DFT results

With DFT (r2SCAN), we obtain for As incorporated in place of trivalent Si (bonded to three C) near the interface between SiO<sub>2</sub> and basal-plane 4H-SiC (0.8 Å into the 4H-SiC from interface 1, the Si face, (0001), of 4H-SiC against SiO2) (remark: one site in one model; not checked against measurements) a passivation reaction energy (negative if exothermic) exchanging atoms with grey As and Si (Fermi level at mid-gap of 4H-SiC) of 0.26 eV.